Simulation summary

CaIrSn3 (space group I4mm)
functional: DFT-HSE06
remark: doubtful: it includes the strain energy of another functional's geometry
E_form: -0.4 eV/atom